Calculated properties

[r²SCAN on HSE06 geometries] monoclinic Ga₂O₃, Hf_Ga–Li_Ga pair, charge 0, spin 1/2, on the Ga site with 6 O at a mean 2.00 Å and the Ga site with 6 O at a mean 2.00 Å, about C1 symmetry, nucleus: Li with 6 O at 1.98 to 2.15 Å, part of the defect, 2.13 Å from the atom with the most spin: isotropic ⁷Li hyperfine coupling a = -1.82 MHz, axial ⁷Li hyperfine coupling b (A∥ = a + 2b) = 2.13 MHz, quadrupole coupling eQVzz/h of ⁷Li = 0.14 MHz, net spin on the atom (in its Voronoi cell) = -0.002 electrons